Calculated properties

When SiHCl$_2$ adsorbed on the Cu(111) surface is calculated with rev-vdW-DF2, the nearest surface Cu distance from adsorbate Si is 2.28 Å, the nearest surface Cu distance from adsorbate H is 1.73 Å, the d(Cl–Si) in the adsorbate is 2.09 Å and the d(Si–H) in the adsorbate is 1.61 Å.